Calculated properties

the gas-phase dissociative ionization e⁻ + ZrCpMe → ZrMe⁺ + Cp + 2 e⁻ by B2GP-PLYP-D3(BJ)//ωB97X-D3(BJ) (remark: not checked against measurements) -> E$_{th}$ (thermochemical, 0 K) 10.84 eV
amorphous SiBCN with 8 at.% H (Si$_{28}$B$_{24}$N$_{54}$C$_{8}$H$_{10}$ model), reaction Si-C + H2 → Si-H + H-C of one molecule with one Si-C bond, attack at the Si of one SiN2C2 unit, 1.9 Å bond taken as typical, leaving C attached to 2 B and 2 Si at 95°, 115° and 130° to this bond by r2SCAN+rVV10 (remark: this method missed its lab check on reaction energies; the glass is a bond-switching model; this glass's gap and easiest reactions may be those of defects) -> product-state energy with the free molecule plus empty glass as the zero of energy (negative = more stable) 1.41 eV
4-layer MoS$_{2}$ slab in the AbA CaC AcA CaC stacking configuration, stacking order: bottom → top, anions: uppercase by HSE06 on r2SCAN+rVV10 geometries (remark: not checked against measurements) -> V_2 − V_1 (mean electrostatic potential at each layer's atoms, layers numbered from the bottom) 56.5 mV, V_3 − V_2 (mean electrostatic potential at each layer's atoms, layers numbered from the bottom) -0.3 mV, V_4 − V_3 (mean electrostatic potential at each layer's atoms, layers numbered from the bottom) -6.4 mV
release of one mole of NbI$_{5}$ gas from 1/2 mol of crystalline Nb$_{2}$I$_{10}$, molecular solid, P$\bar{1}$, 1 f.u. per primitive cell by rev-vdW-DF2 (remark: this method missed its lab check on differences between like compounds; this functional's sublimation energies depend on the pseudopotentials) -> electronic sublimation energy (no vibrational corrections) 146.0 kJ/mol, enthalpy of sublimation at 298 K 141.2 kJ/mol
amorphous mixed oxide of indium, gallium and zinc in the atomic proportions 3:1:1, O atom (bonded to 3 In; 2.85 Å from the defect) at an O vacancy holding one H (charge -1; as H on metal; the missing O was bonded to 3 In; nearest metals In at 1.8 Å, In at 1.9 Å, In at 2.1 Å, Ga at 3.5 Å and In at 3.7 Å) by DFT (r2SCAN) (remark: not checked against measurements; a learned potential made the glass; it may ionize in a larger cell; metals trap two of the electrons, and in HSE06 such forms are almost never as stable as charge +1; without the cell's charged background, about 0.2 eV higher per unit of positive charge; with the core hole its sign may differ) -> initial-state O 1s core-level binding energy shift relative to the O average in the defect-free film -0.37 eV, initial-state contribution to the O 1s binding energy shift, referenced to the same atom with no defect present 0.07 eV
gas-phase reaction SeMeF → SeMe + F by a collision-limit estimate on r2SCAN-D4//PBE0-D3(BJ) (remark: not checked against measurements) -> maximum possible log10 k∞ at 200 °C, k∞ in s⁻¹ -20.7, maximum possible log10 k∞ at 300 °C, k∞ in s⁻¹ -14.3, maximum possible log10 k∞ at 400 °C, k∞ in s⁻¹ -9.8
SiI3OC(CH3)(CHC(CH3)(O)) adsorbed on Si-terminated NiSi2(111) by RPBE//rev-vdW-DF2 (remark: the same calculation in rev-vdW-DF2 missed its lab check; a lower, chelated state may have been missed) -> adsorption energy E$_{ads}$ (negative = bound) -0.23 eV, formation energy referenced to gas-phase CH$_{4}$, H$_{2}$O, SiH$_{4}$, HI and H$_{2}$ 4.20 eV
interstitial H near the interface of SiO2 on Si(001) under 1.5% biaxial tension, distance to interface 1 = 5.5 Å, in a-SiO$_{2}$, CN(O) = 1 at q = +1, CN(Si) = 1 at q = -1 by hybrid DFT (HSE06) (remark: one site in one model; this method missed its lab check) -> disproportionation energy U_eff for 2 D^q → D^(q+1) + D^(q−1), q = 0 -1.51 eV
m-hafnium oxide, pair made of a C dopant on an O site and a Ti dopant on a Hf site (C$_{O}$–Ti$_{Hf}$), charge +2, at a 3-fold site of O, C1 symmetry, local vibrational mode: the only one by HSE06 at r2SCAN's lattice (remark: its lab check passed, but had no case like this) -> harmonic vibrational wavenumber 957 cm^-1
H$_{3}$PO$_{4}$-assisted hydrolysis of the Si–O bond in the SiO$_{2}$ cluster model Si(OH)$_{3}$-OSi(OH)F$_{2}$ in aqueous solution, with 3 extra explicit water molecules and 1 M etchant, via an associative route by ωB97M-V/SMD//B3LYP-D4 (remark: this method missed its lab check) -> overall free-energy barrier ΔG‡ (25 °C, largest climb from the reactants or any earlier minimum) 76.1 kJ/mol, log10 k (Eyring, per bond, k in s⁻¹, 25 °C, 1 M etchant) -0.5, common logarithm of the per-bond second-order rate constant k$_{2}$ in L mol⁻¹ s⁻¹ (Eyring theory, 25 °C, infinite dilution) -0.3
HgPd (P2$_{1}$3), r2SCAN lattice parameters and atomic positions by HSE06 + Boltzmann transport with a constant mean free path (remark: the same calculation in r2SCAN missed its lab check) -> ordinary Hall coefficient R$_{0}$ in the weak-field limit at 295 K (negative for electron-like carriers) -0.985 ×10⁻¹⁰ m³/C
Si(111) surface with H termination, reaction H* + H* → H2(g) (recombinative desorption) at two neighbouring top atoms (Ge-H and Ge-H), 1.15 nm² simulation cell by RPBE//r2SCAN+rVV10 (remark: not checked against measurements) -> reaction energy to the separated products 1.49 eV, reaction energy with products still adsorbed 1.53 eV, desorption energy of the volatile product -0.04 eV
ZnO (P63mc) with Mo on 2.78% of the Zn sites (1.2×10²¹ cm⁻³), periodic array of neutral dopants, at the undoped r2SCAN lattice, site symmetry 3m, no spin-orbit coupling by LAK on r2SCAN geometries (remark: not checked against measurements) -> computed average energy above E$_{v}$ of the dopant-induced gap band in the majority-spin channel 0.82 eV, computed bottom of the majority-spin impurity band in the band gap, measured from the valence band maximum 0.80 eV, computed upper edge of the majority-spin impurity band in the gap, measured from the valence band maximum 0.85 eV, occupancy of the majority-spin in-gap impurity band 100 %, Mo character of the majority-spin in-gap impurity band 68 %, projection of the spin-up (majority) in-gap impurity band onto the atoms adjacent to Mo 20 %
bare Ru(0001) surface, reaction RuCpEt(CO)2 → C9H9O2Ru* + H* (by C-H scission; RuCpEt(CO)2 = dicarbonyl(cyclopentadienyl)(ethyl)ruthenium) at a full inhibitor layer of butanethiol (bound by BuSH → C4H9S* + ½ H2; 5.7 per nm²), 1.57 nm² periodic slab, gas held at 10 Pa by transition-state theory on rev-vdW-DF2//r2SCAN+rVV10 (remark: not checked against measurements; from a constrained structure, not a true saddle; the inhibitors move aside, over an unknown barrier; with estimated vibrations) -> Arrhenius activation energy referenced to the adsorbed state at 250 °C 5.30 eV, lg(k/s⁻¹) for the reaction starting from the adsorbed state, 250 °C -40.0, lg of the reactive collision probability at the surface at 250 °C -56.2
substitutional Ni on one Si site 4.4 Å below the Si-terminated (112) surface of tetragonal WSi$_{2}$ by BEEF-vdW on rescaled rev-vdW-DF2 geometries (remark: the same calculation in rev-vdW-DF2 missed its lab check on pure metals) -> Ni-for-Si replacement energy (reference states: ferromagnetic solid for Ni, elemental solid for Si) 1.43 eV
iridium (Ir) (Fm$\bar{3}$m), defect pair of aluminum and off-center oxygen, each replacing one iridium atom,, separated by 2.89 Å, their lattice sites by 2.72 Å, 1 host atom adjacent to both, 3 Ir around O, 108-site supercell by DFT (r2SCAN) -> V$_{rel}$(pair) − ΣV_rel(isolated defects) 0.3 Å3, largest displacement among the host lattice atoms 0.12 Å, Al Bader charge 2.19 e, shortest aluminum-iridium distance 2.67 Å, offset Δr(Al) from the lattice site 0.04 Å, O Bader charge -0.80 e
reaction Ta(N(CH3)2)5(g) + Si2H6(g) → TaSi2(s) + 5 CH3NCH2(g) + 11/2 H2(g) by RPBE//rev-vdW-DF2 (remark: this method missed its lab check, putting depositions too far uphill) -> reaction energy (electronic) 3.69 eV, ΔG$_{rxn}$ (200 °C, each gas at 1 bar) -2.95 eV, ΔG$_{rxn}$ (300 °C, each gas at 1 bar) -4.12 eV, ΔG$_{rxn}$ (400 °C, each gas at 1 bar) -5.31 eV
amorphous InGaZnO4, defect-free by r2SCAN ΔSCF (remark: such values missed their lab check; a learned potential made the glass) -> change in the mean binding-energy difference O 1s less Ga 2p (relative to crystalline β-Ga2O3, mean over 8 quenched samples) -0.25 eV, change in the mean binding-energy difference O 1s less Ga 2p (relative to crystalline β-Ga2O3, lowest of 8 quenched samples) -0.45 eV, change in the mean binding-energy difference O 1s less Ga 2p (relative to crystalline β-Ga2O3, highest of 8 quenched samples) -0.17 eV, 1-standard-deviation spread of the change in the mean oxygen 1s minus gallium 2p binding energy difference over 8 quenched samples 0.09 eV, change in the mean binding-energy difference O 1s less In 3d (relative to crystalline In2O3, mean over 8 quenched samples) 0.14 eV, change in the mean binding-energy difference O 1s less In 3d (relative to crystalline In2O3, lowest of 8 quenched samples) 0.00 eV
initially clean α-Al$_{2}$O$_{3}$(0001) surface after adsorption of 7.3 HF molecules per nm², in-plane supercell area: 1.37 nm2 by r2SCAN+rVV10 (remark: a rebuilt layer, which a real surface needn't reach) -> average Bader charge on added H atoms coordinated to 1 O 0.64 e, d_H-O (avg.), added H bound to 1 O 0.979 Å
bare Cu(111) surface, reaction [C2H3O2]* + MoCl5 → Cl* + [C2H3O2]MoCl4* at a full inhibitor layer of acetic acid (bound by AcOH → C2H3O2* + ½ H2; 6.7 per nm²), less one molecule per cell,, 1.48 nm² periodic slab, gas held at 10 Pa by transition-state theory on rev-vdW-DF2//r2SCAN+rVV10 (remark: not checked against measurements; from a constrained structure, not a true saddle; the adsorbed precursor is ionized, so this holds only at about one per cell; the product can fall back, so it assumes a further step that takes 1 s; the rate leaves out the wait in a deeper state, so may be far too fast; the top may be a constrained point on the way into the layer; with estimated vibrations) -> log₁₀ of the net reaction rate per surface site (s⁻¹) at 250 °C, side reactions ignored -0.9, log₁₀ of the net reaction rate per surface site (s⁻¹) at 400 °C, side reactions ignored -3.7, log₁₀ of the net reaction rate per surface site (s⁻¹) at 550 °C, side reactions ignored -5.5
SiI4 adsorbed on Si-terminated Mo3Si(110) by r2SCAN+rVV10//rev-vdW-DF2 (remark: the same calculation in rev-vdW-DF2 missed its lab check on binding energies; some starts fell apart, so it may be short-lived) -> free energy of adsorption with harmonic vibrational contributions at 200 °C and 10 Pa -1.11 eV, free energy of adsorption with harmonic vibrational contributions at 300 °C and 10 Pa -0.85 eV, free energy of adsorption with harmonic vibrational contributions at 400 °C and 10 Pa -0.58 eV
MoO$_{2}$Cl(a) → MoO$_{2}$(a) + Cl(a) on the Si-terminated (112) face of the tetragonal polymorph of MoSi$_{2}$ by r2SCAN+rVV10//rev-vdW-DF2 (remark: this method puts whole depositions too far uphill; the surface itself rearranges) -> reaction energy for separately adsorbed reactants and products -0.41 eV
amorphous SiO$_{2}$ with 4.1×10¹⁴ OH/cm², tricarbonyl(trimethylenemethane)ruthenium adsorbed on a full inhibitor layer of trimethoxy(phenyl)silane (bound by SiPh(OMe)3 + H* → SiC8H11O2* + CH4O; 2.1 per nm²), 1.45 nm² periodic slab model by ωB97M-V//r2SCAN+rVV10 (remark: not checked against measurements; one patch of a glass that a learned potential made; the slab has a lower form) -> molecular adsorption energy, E(surface + molecule) − E(surface) − E(molecule) -0.73 eV
the 180° domain wall on (31-40) in wurtzite LiI, an IDB* with a kink every 3½ cells, whose step moves those kinks, at +3% biaxial strain across the polar axis by r2SCAN+rVV10 (remark: this method missed its lab check) -> dilatation normal to the domain wall 6 pm
Mo(110) with 0.9 F per nm² on its terrace, etch step *MoOF + *F → MoOF2(g) (the Mo is an adatom, and takes F from the terrace), 1.12 nm² cell by r2SCAN+rVV10 (remark: the open-shell product is less sure) -> ΔE$_{ZPE}$ for the reaction to the separated products -0.03 eV
bare TiN(100) versus amorphous SiO$_{2}$ with 4.1 OH per nm², initial uptake of MoCl5 after the inhibitor hexanethiol (100 Pa; a full layer wherever it stays), precursor gas at 10 Pa by transition-state theory on optB88-vdW//r2SCAN+rVV10 (no better than guessing on published processes) (remark: r2SCAN+rVV10 missed its lab check on sticking probabilities; first steps on ideal surfaces, not a film's selectivity; one patch of a glass that a learned potential made; the limits are for a further step that takes 1 s or no time; the slab has a lower form; this approach missed its lab check on selectivity; uptake on SiO2 may be too low; uptake on TiN(100) is rough) -> lower bound of log10 of the TiN(100)-to-SiO$_{2}$ uptake-rate ratio at 250 °C -28.5, lower bound of log10 of the TiN(100)-to-SiO$_{2}$ uptake-rate ratio at 400 °C -22.9, lower bound of log10 of the TiN(100)-to-SiO$_{2}$ uptake-rate ratio at 550 °C -20.3, upper bound on log10(r_TiN(100)/r_SiO$_{2}$) at 250 °C -24.7, upper bound on log10(r_TiN(100)/r_SiO$_{2}$) at 400 °C -20.1, upper bound on log10(r_TiN(100)/r_SiO$_{2}$) at 550 °C -16.8
amorphous Si$_{3}$N$_{4}$ surface with 4.3 NH$_{2}$ nm⁻² and 4.3 NH nm⁻², reaction N-[C4H8O]* + HfCp2Me2 → N-Hf(C5H5)2Me* + [C4H8O]Me* (HfCp2Me2 = bis(cyclopentadienyl)dimethylhafnium) at a full inhibitor layer of butanal (bound by butanal → C4H8O*; 0.9 per nm²), 1.16 nm² periodic slab model by r2SCAN+rVV10 (remark: not checked against measurements; a structure isn't fully relaxed; from a constrained structure, not a true saddle; its edge-sharing tetrahedra may be unusually reactive; one patch of a glass that a learned potential made; the slab has a lower form) -> apparent barrier (transition state vs. separated reactants) 3.70 eV, E$_{TS}$ − E$_{IS}$, with the adsorbed state as initial state (IS) 4.60 eV
dissociative electron ionisation of an isolated AsH$_{2}$(SH) molecule into AsH(SH)⁺, atomic hydrogen and 2 outgoing electrons by ωB97M-V//ωB97X-D3(BJ) (remark: not checked against measurements) -> E$_{th}$ (thermochemical, 0 K) 10.88 eV
N substituting for O close to the interface between amorphous Al$_{2}$O$_{3}$ and bixbyite In$_{2}$O$_{3}$(001), depth into In$_{2}$O$_{3}$ (bixbyite) from interface 1: 2.5 Å by DFT (r2SCAN) (remark: one site in one model; shallow levels aren't counted) -> equilibrium charge state (E$_{F}$ at the VBM of bixbyite-phase In$_{2}$O$_{3}$) 3 e, ground-state defect charge q for ε$_{F}$ at the conduction-band minimum of In$_{2}$O$_{3}$ (bixbyite) -1 e
initially bare anatase TiO2(101), after replacing 5.2 O per nm² by S, in-plane supercell area: 1.16 nm2 by r2SCAN+rVV10 -> average Bader charge on added S atoms coordinated to 2 Ti -0.84 e, d_S-Ti (avg.), added S bound to 2 Ti 2.302 Å
surface decomposition of SiCl$_{3}$F* to SiCl$_{3}$* + F* on the Si termination of Mo$_{5}$Si$_{3}$(110) by rev-vdW-DF2 (remark: not checked against measurements) -> reaction energy for separately adsorbed reactants and products -0.69 eV
Ti-doped polar orthorhombic HfO$_{2}$ (Pca2₁) with Ti on 6.25% of cation sites, σ = 0, Hf$_{30}$Ti$_{2}$O$_{64}$ SQS (one configuration), monodomain, direction 1 = longest axis, direction 3 = +P defined from the fluorite structure by hybrid DFT (HSE06) (remark: not checked against measurements) -> elastic modulus C44 93 GPa, elastic modulus C55 76 GPa, elastic modulus C66 127 GPa